Relaxed structures from a DFT study of interstitial O near the interface of SiO2 on GaN(1-100)

They can include metastable forms and reference structures, such as a clean host or a free molecule. Learned potentials proposed many of the starting structures, and made any amorphous part.

A periodic cell (Ga80H4N80O71Si35, charge +2), relaxed in r2SCAN:
270
Lattice="12.7344 0 0 0 10.3688 0 -0.7418 0.9081 25.2844" pbc="T T T"
N 10.878 4.702 0.42
Ga 10.896 2.729 0.574
N 4.562 4.846 0.623
Ga 10.924 7.937 0.626
Ga 1.386 8.047 0.597
N 10.845 9.889 0.632
N 1.457 10.035 0.589
Ga 1.395 2.799 0.661
N 7.696 4.619 0.692
N 1.386 4.753 0.657
Ga 7.722 8.022 0.666
Ga 4.585 2.89 0.784
Ga 4.54 8.069 0.786
N 4.615 10.021 0.815
Ga 7.721 2.705 0.923
N 7.689 9.988 0.889
Ga 12.47 5.429 1.448
Ga 12.512 0.243 1.468
Ga 9.321 5.368 1.527
N 12.505 2.192 1.561
Ga 6.156 5.434 1.638
Ga 2.958 5.487 1.575
N 9.325 7.316 1.601
N 12.538 7.379 1.577
Ga 9.338 0.216 1.697
Ga 2.979 0.29 1.67
N 2.972 2.24 1.671
N 9.395 2.159 1.712
N 2.914 7.428 1.668
N 6.147 7.377 1.676
Ga 6.141 0.273 1.818
N 6.103 2.212 1.823
N 12.496 4.795 3.341
Ga 12.502 2.833 3.39
N 2.962 4.82 3.429
N 9.329 4.782 3.41
Ga 9.325 7.981 3.424
Ga 12.518 8.018 3.396
N 12.519 9.981 3.364
Ga 9.359 2.83 3.497
Ga 2.96 2.865 3.481
N 6.139 4.811 3.49
Ga 2.934 8.038 3.481
Ga 6.145 8.011 3.501
N 9.338 9.938 3.511
N 2.959 9.994 3.491
Ga 6.141 2.863 3.588
N 6.139 9.959 3.603
Ga 10.95 0.238 4.347
Ga 1.344 0.265 4.34
Ga 1.343 5.442 4.31
Ga 10.929 5.428 4.312
N 10.931 7.376 4.347
Ga 7.761 0.241 4.433
Ga 4.533 0.263 4.436
N 1.349 2.219 4.372
N 7.766 2.199 4.444
N 10.952 2.192 4.398
Ga 7.754 5.434 4.373
Ga 4.537 5.455 4.383
N 1.347 7.392 4.398
N 4.527 7.4 4.426
N 7.746 7.379 4.413
N 4.528 2.216 4.454
Ga 10.924 2.846 6.207
Ga 1.359 2.855 6.193
N 1.359 4.81 6.188
N 4.549 4.816 6.244
N 7.745 4.803 6.232
N 10.918 4.799 6.186
Ga 1.355 8.045 6.208
Ga 4.543 8.039 6.246
Ga 7.735 8.029 6.234
Ga 10.903 8.028 6.156
N 1.362 9.996 6.206
N 10.937 9.981 6.208
Ga 7.758 2.849 6.253
Ga 4.552 2.862 6.255
N 4.54 9.987 6.272
N 7.749 9.979 6.273
Ga 2.943 0.262 7.134
Ga 6.146 0.263 7.147
Ga 9.354 0.256 7.138
Ga 12.515 0.27 7.112
N 2.946 2.217 7.149
N 12.512 2.219 7.143
Ga 6.155 5.45 7.146
Ga 9.341 5.44 7.132
Ga 12.499 5.44 7.092
Ga 2.943 5.455 7.112
N 9.341 7.393 7.143
N 12.489 7.388 7.103
N 6.156 2.22 7.17
N 9.35 2.21 7.181
N 2.93 7.408 7.21
N 6.13 7.402 7.186
Ga 12.376 8.069 8.868
Ga -0.238 2.837 8.956
Ga 2.985 2.85 8.953
Ga 6.174 2.873 8.984
Ga 9.336 2.854 9.005
N -0.236 4.822 8.974
N 2.965 4.838 8.981
N 6.163 4.828 9.007
N 9.344 4.802 8.99
Ga 9.32 8.039 8.961
Ga 3.042 8.064 9.014
Ga 6.151 8.051 9.012
N -0.208 9.999 8.97
N 2.964 9.991 8.997
N 6.148 9.997 8.986
N 9.356 9.994 8.993
N 1.376 2.23 9.861
N 4.572 2.23 9.887
N 10.936 2.213 9.943
Ga 1.359 5.269 9.893
Ga 7.769 5.434 9.938
Ga 10.906 5.425 9.938
Ga 4.573 5.482 9.9
N 7.753 7.388 9.892
N 10.908 7.376 9.911
Ga 1.387 10.623 9.903
Ga 4.574 10.637 9.912
Ga 10.947 10.63 9.896
Ga 7.741 10.66 9.869
N 7.745 2.246 9.962
N 4.541 7.433 10.039
N 1.219 7.54 9.969
N 0.825 7.801 11.149
Ga 1.418 2.869 11.657
Ga 4.608 2.925 11.676
N 1.369 4.882 11.748
N 4.569 4.882 11.717
Ga 11.029 8.006 11.717
Ga 7.824 8.071 11.676
N 4.598 10.018 11.742
N 7.758 10.015 11.67
Ga 7.742 2.887 11.817
Ga 10.943 2.856 11.77
N 7.809 4.83 11.81
N 10.9 4.795 11.795
N 11.008 9.954 11.75
N 1.489 10.106 11.767
Ga 4.649 8.091 11.902
N -0.132 2.159 12.621
N 9.36 2.181 12.647
N 3.01 2.322 12.556
Ga -0.157 10.581 12.629
Ga 9.352 10.628 12.569
N 6.126 2.203 12.74
Ga 6.185 5.439 12.681
Ga 3 5.486 12.704
N 6.3 7.389 12.67
N 9.404 7.494 12.693
Ga 6.207 10.608 12.692
Ga 3.103 10.767 12.721
Ga -0.243 5.186 12.801
Ga 9.358 5.498 12.841
Ga 1.678 8.435 12.801
O 12.169 6.976 13.22
N 3.225 7.411 13.319
H 9.386 2.429 13.64
O 0.27 9.137 13.986
H 2.907 10.189 14.132
Si 2.933 2.94 14.213
O 2.816 4.519 14.195
O 5.998 4.479 14.205
O 6.112 9.598 14.21
O 9.182 9.893 14.186
Si 0.085 2.66 14.297
O -0.234 4.225 14.335
Si 6.445 8.037 14.321
Si 9.274 8.303 14.29
Si 5.809 2.903 14.357
O 9.418 5.176 14.626
Si 12.159 7.842 14.641
O 1.583 2.271 14.806
O 4.316 2.433 14.846
O 7.911 7.709 14.935
O 11.817 1.649 15.062
O 5.367 7.11 15.083
Si 3.788 7.461 15.073
O 10.642 8.034 15.099
O 6.737 2.216 15.44
O 3.758 8.929 15.776
O 0.151 7.143 15.863
O 2.991 6.412 15.986
O 10.251 3.295 16.217
Si 9.371 4.652 16.155
Si 11.305 2.146 16.533
O 7.908 4.166 16.628
Si 7.272 2.71 16.89
O 8.194 1.446 17.207
O 10.716 0.885 17.33
O -0.163 2.779 17.294
O 9.867 5.685 17.292
Si 3.954 9.187 17.389
Si 0.173 7.486 17.483
O 0.527 9.066 17.494
Si 2.892 6.391 17.627
O 2.847 10.321 17.717
O 1.335 6.516 18.047
O 6.245 2.915 18.101
O 3.681 7.733 18.072
O 5.359 9.639 18.054
Si 9.352 1.021 18.207
O 3.541 5.076 18.285
O 11.556 7.269 18.304
Si 1.454 9.969 18.47
Si 10.192 6.469 18.672
Si 0.398 2.5 18.791
O 0.716 0.93 18.94
O 9.008 10 18.865
O 1.693 3.392 18.959
O 8.976 7.456 19.07
O 9.535 2.252 19.244
Si 3.115 3.949 19.392
O 4.154 2.728 19.491
Si 5.747 2.502 19.581
O 1.817 9.025 19.702
Si 5.678 9.8 19.669
O 6.097 0.97 19.919
O 12.035 2.919 19.882
Si 8.577 8.813 19.854
O 10.46 5.559 19.995
O 6.964 8.888 20.089
Si 10.63 2.361 20.442
O 4.329 9.492 20.539
O 6.423 3.377 20.767
Si 2.913 8.729 20.842
O 10.86 0.849 20.931
O 3.032 4.598 20.861
O 3.251 7.166 20.867
O 8.149 5.322 21.161
O 5.416 5.748 21.204
O 9.46 8.983 21.218
Si 9.743 5.028 21.357
O 10.046 3.437 21.49
Si 6.672 4.769 21.545
Si 3.818 5.83 21.525
O 12.077 8.95 21.775
Si 10.719 9.854 21.79
O 2.082 9.105 22.164
O 10.33 5.703 22.739
Si 0.595 9.262 22.792
O 3.445 5.793 23.111
O 0.318 10.852 23.101
O 6.684 4.685 23.169
O 10.525 10.399 23.297
O 2.627 0.896 23.83
O 8.21 11.04 23.808
O 8.258 6.62 23.949
O 5.424 11.08 23.872
Si 9.863 6.456 24.103
O 5.611 6.828 24.116
Si 1.09 1.286 24.24
Si 6.884 5.867 24.242
O 0.547 8.408 24.161
Si 9.746 1.028 24.262
O 0.774 2.849 24.349
O 10.099 2.592 24.35
Si 4.02 6.631 24.354
O 10.446 7.911 24.358
H 7.013 8.737 24.444
Si 6.859 1.175 24.524
Si 4.028 1.312 24.482
O 4.076 2.907 24.53
O 3.458 8.111 24.511
O 6.96 2.747 24.649
H 0.677 6.005 24.976

A periodic cell (Ga80H4N80O71Si35, charge -1, net moment 1 μB), relaxed in r2SCAN:
270
Lattice="12.7344 0 0 0 10.3688 0 -0.7418 0.9081 25.2844" pbc="T T T"
N 10.877 4.682 0.413
Ga 10.912 2.711 0.58
N 1.389 4.74 0.65
N 4.555 4.856 0.57
Ga 10.932 7.912 0.623
Ga 1.392 8.033 0.637
N 10.86 9.869 0.623
N 1.48 10.02 0.594
Ga 1.407 2.785 0.66
N 7.688 4.612 0.675
Ga 7.748 8.021 0.66
Ga 4.594 2.897 0.773
Ga 4.552 8.077 0.802
N 4.628 10.028 0.805
Ga 7.74 2.704 0.928
N 7.707 9.996 0.87
Ga 12.527 0.227 1.481
Ga 9.323 5.358 1.532
Ga 12.477 5.411 1.463
N 12.521 2.178 1.557
Ga 6.154 5.436 1.622
Ga 2.964 5.477 1.576
N 9.34 7.306 1.604
N 12.537 7.363 1.581
Ga 9.358 0.204 1.702
Ga 2.997 0.291 1.682
N 9.411 2.15 1.708
N 2.988 2.24 1.661
N 2.93 7.419 1.67
N 6.168 7.38 1.651
Ga 6.158 0.276 1.812
N 6.114 2.214 1.803
N 12.515 4.781 3.336
Ga 12.525 2.82 3.402
N 2.982 4.812 3.414
N 9.356 4.772 3.399
Ga 9.362 7.968 3.444
Ga 12.535 8.003 3.414
N 12.543 9.968 3.355
Ga 9.388 2.821 3.506
Ga 2.979 2.858 3.487
N 6.159 4.808 3.462
Ga 2.956 8.027 3.496
Ga 6.175 8.005 3.493
N 9.367 9.927 3.501
N 2.984 9.985 3.482
Ga 6.162 2.859 3.583
N 6.166 9.954 3.579
Ga 1.363 5.429 4.332
Ga 10.957 5.418 4.338
Ga 7.786 0.233 4.43
Ga 10.978 0.223 4.364
Ga 1.368 0.251 4.357
Ga 4.561 0.255 4.438
N 1.372 2.207 4.362
N 4.553 2.208 4.434
N 7.787 2.192 4.423
N 10.977 2.18 4.394
Ga 4.56 5.447 4.386
Ga 7.778 5.424 4.373
N 1.366 7.381 4.389
N 4.563 7.392 4.392
N 7.771 7.368 4.387
N 10.963 7.367 4.366
Ga 1.384 2.84 6.21
Ga 10.967 2.834 6.228
N 1.384 4.795 6.179
N 4.583 4.8 6.218
N 7.785 4.79 6.21
N 10.962 4.788 6.185
Ga 1.392 8.019 6.231
Ga 4.582 8.023 6.236
Ga 7.775 8.015 6.226
Ga 10.974 8.009 6.215
N 1.393 9.977 6.19
N 4.578 9.974 6.245
N 7.782 9.967 6.244
N 10.974 9.966 6.199
Ga 4.578 2.849 6.258
Ga 7.792 2.838 6.255
N -0.19 2.196 7.145
N 2.977 2.203 7.125
N 6.188 2.201 7.144
Ga 2.974 5.435 7.132
Ga 6.19 5.433 7.138
Ga 9.384 5.424 7.149
N 2.993 7.386 7.14
N 6.176 7.384 7.144
N 9.373 7.374 7.107
Ga -0.181 10.607 7.144
Ga 2.978 10.619 7.136
Ga 6.18 10.613 7.146
Ga 9.384 10.615 7.134
N 9.381 2.201 7.164
Ga -0.194 5.431 7.154
N -0.179 7.382 7.165
Ga 9.382 8.024 8.937
N 3.003 9.978 8.95
Ga -0.19 2.849 8.984
Ga 2.994 2.846 8.958
Ga 6.205 2.847 8.98
Ga 9.385 2.847 9.018
N -0.189 4.801 8.995
N 2.986 4.796 8.96
N 6.206 4.799 8.971
N 9.393 4.791 8.987
Ga -0.151 8.007 9.034
Ga 3.016 8.029 8.991
Ga 6.183 8.021 8.994
N -0.172 9.966 8.966
N 6.185 9.972 8.961
N 9.377 9.982 8.952
N 1.409 2.183 9.845
N 4.604 2.191 9.846
N 7.78 2.215 9.935
N 10.97 2.216 9.938
Ga 4.59 5.443 9.865
Ga 7.808 5.414 9.923
Ga 1.398 5.455 9.944
N 1.485 7.397 9.947
N 4.594 7.394 9.949
N 7.798 7.369 9.851
N 10.937 7.372 9.851
Ga 1.422 10.59 9.899
Ga 4.588 10.6 9.885
Ga 7.777 10.628 9.865
Ga 10.972 10.629 9.876
Ga 10.971 5.423 9.997
Ga 1.42 2.855 11.645
Ga 4.601 2.853 11.649
N 4.608 4.809 11.668
Ga 7.83 8.035 11.651
Ga 10.944 8.041 11.684
N 1.467 9.941 11.704
N 4.584 9.96 11.696
N 7.767 9.981 11.663
N 10.947 9.974 11.667
Ga 7.772 2.845 11.8
Ga 11.011 2.853 11.812
N 1.407 4.799 11.751
N 7.826 4.785 11.774
N 10.956 4.786 11.849
Ga 4.624 8.024 11.823
Ga 1.508 8.026 11.894
N -0.167 7.24 12.161
N 3.015 2.216 12.514
N -0.1 2.042 12.592
Ga 6.194 5.384 12.64
N 6.298 7.339 12.598
Ga -0.168 10.441 12.63
Ga 6.176 10.549 12.643
Ga 9.369 10.59 12.594
N 6.147 2.145 12.699
N 9.381 2.152 12.652
Ga 3.017 5.41 12.658
N 9.38 7.429 12.67
Ga 3.011 10.609 12.695
Ga 9.39 5.442 12.807
Ga -0.132 5.446 12.931
N 3.155 7.381 13.064
H 9.385 2.43 13.636
O -0.228 9.403 14.108
Si 0.104 2.612 14.234
Si 2.974 2.851 14.157
O -0.285 4.142 14.243
O 2.968 4.438 14.165
O 6.052 4.413 14.172
Si 6.396 7.973 14.247
O 6.102 9.545 14.169
O 9.246 9.775 14.191
H 2.946 10.236 14.165
Si 5.833 2.839 14.306
Si 9.285 8.176 14.295
O 0.202 6.742 14.361
O 9.247 5.117 14.605
O 1.604 2.264 14.787
O 4.359 2.341 14.815
O 5.22 7.074 14.919
Si 3.642 7.501 14.863
O 7.851 7.646 14.897
Si 12.207 8.059 14.935
O 11.838 1.681 15.1
O 10.596 7.728 15.098
O 6.789 2.171 15.395
O 3.754 8.899 15.731
O 2.778 6.489 15.782
Si 9.278 4.643 16.133
O 10.157 3.291 16.201
O -0.024 8.33 16.45
Si 11.302 2.236 16.507
O 7.85 4.131 16.706
Si 7.234 2.655 16.868
O 8.13 1.379 17.257
O -0.235 2.962 17.311
O 9.789 5.667 17.289
Si 3.708 9.126 17.348
O 10.74 0.997 17.372
Si 2.611 6.366 17.395
O 2.484 10.183 17.496
O 1.059 6.398 17.853
Si 0.046 7.674 17.905
O 6.132 2.847 18.023
O 3.315 5.051 18.033
O 3.339 7.685 17.994
Si 9.349 0.971 18.189
O 4.984 9.587 18.274
O 11.379 7.253 18.535
Si 10.051 6.38 18.71
O 9.174 9.859 18.736
Si 0.265 2.632 18.806
Si 1.516 10.14 18.792
O 0.623 1.076 18.91
O 0.6 8.828 18.879
O 1.508 3.546 19.145
O 8.815 7.337 19.142
O 9.377 2.107 19.349
Si 2.999 4.056 19.281
O 3.995 2.794 19.356
Si 5.584 2.545 19.502
Si 8.596 8.796 19.79
Si 5.615 9.824 19.784
O 5.915 1.035 19.932
O 11.852 2.971 19.873
O 10.313 5.407 19.993
O 7.012 9.029 19.985
O 2.527 10.03 20.028
Si 10.524 2.304 20.475
O 6.209 3.489 20.675
O 3.099 4.788 20.711
O 3.199 7.356 20.727
O 10.908 0.819 20.953
O 5.428 5.952 21.15
Si 3.106 8.941 21.052
O 4.678 9.386 21.055
O 8.073 5.266 21.233
O 9.459 8.977 21.174
Si 9.656 4.937 21.394
Si 3.815 6.037 21.4
Si 6.547 4.824 21.517
O 9.919 3.34 21.558
O 12.062 8.895 21.811
Si 10.716 9.816 21.785
O 2.042 8.978 22.256
O 10.314 5.641 22.736
Si 0.559 9.199 22.847
O 3.445 5.957 22.994
O 6.481 4.694 23.144
O 0.319 10.8 23.134
O 10.514 10.362 23.292
O 2.644 0.884 23.809
O 8.222 11.056 23.791
O 8.236 6.516 23.893
O 5.442 11.105 23.867
Si 9.841 6.407 24.096
O 5.614 6.879 24.131
Si 1.106 1.257 24.249
Si 6.832 5.842 24.226
O 0.483 8.355 24.216
Si 9.762 1.011 24.261
O 0.789 2.821 24.345
Si 4.015 6.681 24.314
O 10.382 7.881 24.338
O 10.135 2.57 24.352
H 7.101 8.731 24.438
Si 6.88 1.196 24.517
Si 4.037 1.315 24.479
O 4.068 2.911 24.515
O 3.462 8.161 24.507
O 7.001 2.77 24.631
H 0.672 6.005 24.975

A periodic cell (Ga80H4N80O71Si35), relaxed in r2SCAN:
270
Lattice="12.7344 0 0 0 10.3688 0 -0.7418 0.9081 25.2844" pbc="T T T"
N 10.889 4.677 0.404
Ga 10.916 2.706 0.579
N 1.397 4.725 0.648
N 4.564 4.837 0.574
Ga 10.937 7.906 0.622
Ga 1.399 8.018 0.634
N 10.868 9.863 0.622
N 1.487 10.004 0.596
Ga 1.414 2.77 0.656
N 7.701 4.595 0.675
Ga 7.754 8.006 0.665
Ga 4.602 2.878 0.771
Ga 4.56 8.06 0.807
N 4.636 10.01 0.811
Ga 7.746 2.685 0.923
N 7.714 9.979 0.876
Ga 12.534 0.214 1.476
Ga 9.333 5.345 1.524
Ga 12.484 5.399 1.453
N 12.526 2.164 1.554
Ga 6.165 5.418 1.618
Ga 2.972 5.46 1.571
N 9.349 7.292 1.609
N 12.543 7.35 1.581
Ga 9.365 0.191 1.701
Ga 3.004 0.272 1.681
N 9.417 2.136 1.707
N 2.994 2.222 1.659
N 2.935 7.401 1.675
N 6.176 7.362 1.662
Ga 6.166 0.257 1.815
N 6.122 2.196 1.803
N 12.518 4.764 3.331
Ga 12.528 2.802 3.394
N 2.987 4.793 3.413
N 9.359 4.755 3.396
Ga 9.366 7.952 3.445
Ga 12.538 7.986 3.412
N 12.545 9.951 3.356
Ga 2.983 2.839 3.481
Ga 9.388 2.804 3.5
N 6.165 4.789 3.462
Ga 2.959 8.008 3.497
Ga 6.181 7.985 3.502
N 9.369 9.909 3.504
N 2.987 9.966 3.486
Ga 6.166 2.84 3.579
N 6.169 9.934 3.587
Ga 1.367 5.41 4.317
Ga 10.958 5.399 4.325
Ga 1.37 0.231 4.352
Ga 4.563 0.233 4.438
Ga 7.789 0.212 4.431
Ga 10.98 0.204 4.36
N 1.375 2.187 4.357
N 4.557 2.187 4.433
N 7.79 2.171 4.424
N 10.979 2.161 4.39
Ga 4.566 5.428 4.376
Ga 7.781 5.405 4.366
N 7.78 7.349 4.404
N 10.967 7.348 4.376
N 1.368 7.362 4.396
N 4.565 7.372 4.405
Ga 1.385 2.818 6.196
Ga 4.579 2.825 6.249
Ga 7.788 2.815 6.248
Ga 10.962 2.811 6.215
N 1.386 4.774 6.17
N 4.589 4.778 6.213
N 7.784 4.768 6.208
N 10.957 4.767 6.179
Ga 1.39 8 6.231
Ga 4.581 8.002 6.244
Ga 7.784 7.993 6.242
Ga 10.973 7.99 6.217
N 10.972 9.945 6.203
N 1.39 9.955 6.193
N 7.781 9.944 6.253
N 4.574 9.952 6.254
N -0.193 2.174 7.133
N 2.976 2.178 7.118
N 6.186 2.179 7.146
Ga -0.196 5.409 7.124
Ga 2.981 5.415 7.105
Ga 6.192 5.41 7.133
Ga 9.378 5.404 7.133
N 9.388 7.355 7.148
Ga -0.185 10.588 7.135
Ga 2.973 10.594 7.136
Ga 6.177 10.59 7.145
Ga 9.383 10.587 7.134
N 9.377 2.175 7.161
N -0.181 7.36 7.183
N 2.985 7.366 7.161
N 6.179 7.361 7.157
Ga 2.994 2.819 8.939
N 2.998 4.774 8.934
Ga -0.198 2.82 8.959
Ga 6.197 2.823 8.975
Ga 9.367 2.818 8.999
N -0.196 4.778 8.971
N 6.207 4.776 8.975
N 9.379 4.768 8.975
Ga -0.157 7.997 9.035
Ga 3.005 8.008 9.006
Ga 6.185 7.998 8.999
Ga 9.401 7.998 8.981
N -0.182 9.946 8.968
N 6.175 9.948 8.968
N 2.987 9.953 8.965
N 9.372 9.952 8.964
N 1.401 2.155 9.825
N 4.594 2.168 9.846
N 7.77 2.192 9.939
N 10.959 2.182 9.913
Ga 1.415 5.432 9.862
Ga 4.593 5.421 9.856
Ga 7.801 5.389 9.928
Ga 10.95 5.401 9.932
N 7.804 7.343 9.873
Ga 1.407 10.566 9.902
Ga 4.579 10.578 9.888
Ga 7.765 10.603 9.865
Ga 10.962 10.592 9.874
N 1.453 7.38 10
N 4.586 7.372 9.956
N 10.983 7.355 9.96
Ga 1.426 2.833 11.604
Ga 4.586 2.828 11.647
N 1.435 4.783 11.659
N 4.599 4.785 11.662
Ga 7.82 8.01 11.669
N 1.413 9.932 11.736
N 4.559 9.942 11.706
N 7.749 9.955 11.664
N 10.951 9.951 11.686
Ga 7.745 2.819 11.802
Ga 10.961 2.823 11.751
N 7.825 4.762 11.791
N 10.916 4.766 11.78
Ga 4.619 8.006 11.822
Ga 10.976 8.015 11.793
Ga 1.519 8.011 11.9
N 2.989 2.203 12.511
N -0.131 2.143 12.579
N 9.365 2.131 12.633
Ga -0.156 5.298 12.639
Ga 3.019 5.406 12.636
Ga 6.18 5.353 12.645
N 6.283 7.308 12.609
Ga -0.195 10.548 12.631
Ga 9.346 10.568 12.59
N 6.121 2.118 12.704
N -0.111 7.249 12.655
N 9.375 7.41 12.719
Ga 6.16 10.523 12.653
Ga 2.993 10.597 12.707
Ga 9.376 5.422 12.829
N 3.132 7.375 13.055
H 9.399 2.409 13.616
Si 2.933 2.855 14.15
O 2.944 4.443 14.141
O 0.174 7.282 14.113
Si 0.07 2.771 14.209
O -0.136 4.355 14.189
O 6.042 4.381 14.177
O 6.069 9.509 14.173
O 9.129 9.775 14.189
H 2.892 10.23 14.178
Si 5.797 2.809 14.315
Si 6.352 7.937 14.26
Si 9.213 8.185 14.325
O 12.257 9.799 14.254
O 9.414 5.035 14.618
O 1.535 2.303 14.761
O 4.308 2.336 14.812
O 5.166 7.044 14.921
Si 3.599 7.508 14.871
O 7.806 7.593 14.918
O 11.658 2.004 15.04
Si 12.072 8.414 15.001
O 10.551 7.843 15.156
O 6.722 2.101 15.4
O 3.735 8.906 15.733
O 2.682 6.52 15.765
Si 9.306 4.706 16.19
O 0.003 8.378 16.444
Si 11.387 2.363 16.584
O 10.342 3.552 16.627
O 7.87 4.082 16.575
Si 7.28 2.612 16.826
O 8.274 1.389 17.125
O 0.035 2.859 17.248
O 9.566 5.881 17.272
O 10.846 1.067 17.384
Si 2.553 6.393 17.39
Si 3.685 9.146 17.355
O 2.453 10.201 17.497
O 0.999 6.434 17.85
Si 0.01 7.721 17.92
O 6.26 2.793 18.045
O 3.256 5.078 18.008
O 3.295 7.702 17.983
Si 9.418 0.971 18.147
O 4.964 9.595 18.281
O 11.314 7.318 18.475
O 9.229 9.839 18.642
Si 9.981 6.458 18.717
Si 0.337 2.642 18.821
Si 1.53 10.15 18.829
O 0.557 8.875 18.887
O 0.695 1.105 19.065
O 4.02 2.825 19.22
O 8.777 7.386 19.248
O 1.509 3.603 19.263
Si 3.02 4.08 19.272
O 9.34 2.035 19.369
Si 5.591 2.563 19.487
O 11.782 3.018 19.691
Si 8.609 8.886 19.788
Si 5.591 9.847 19.797
O 5.823 1.06 19.98
O 10.312 5.445 19.951
O 7.034 9.146 19.964
O 2.582 9.969 20.012
Si 10.538 2.32 20.426
O 6.183 3.526 20.655
O 3.223 4.755 20.712
O 3.202 7.318 20.723
O 11.023 0.88 20.945
Si 3.129 8.898 21.066
O 4.702 9.334 21.075
O 8.095 5.254 21.222
O 5.481 6.004 21.176
O 9.473 9.113 21.154
Si 9.682 4.96 21.367
Si 3.866 6.032 21.412
O 9.973 3.367 21.515
Si 6.568 4.836 21.516
O 12.073 8.905 21.802
Si 10.766 9.882 21.772
O 2.053 8.953 22.254
O 10.332 5.664 22.712
Si 0.571 9.183 22.846
O 3.468 5.941 22.997
O 6.501 4.681 23.141
O 0.342 10.783 23.133
O 10.546 10.402 23.281
O 2.656 0.862 23.814
O 8.233 11.035 23.797
O 8.247 6.506 23.89
O 5.452 11.079 23.872
Si 9.854 6.41 24.083
O 5.626 6.864 24.144
Si 1.119 1.241 24.249
Si 6.846 5.829 24.226
O 0.488 8.337 24.214
Si 9.769 1.015 24.261
O 10.124 2.577 24.35
O 0.8 2.804 24.344
Si 4.027 6.665 24.321
O 10.385 7.887 24.334
H 7.109 8.714 24.444
Si 6.888 1.174 24.519
Si 4.049 1.294 24.481
O 4.08 2.89 24.516
O 3.47 8.142 24.514
O 7.003 2.75 24.629
H 0.682 5.989 24.972
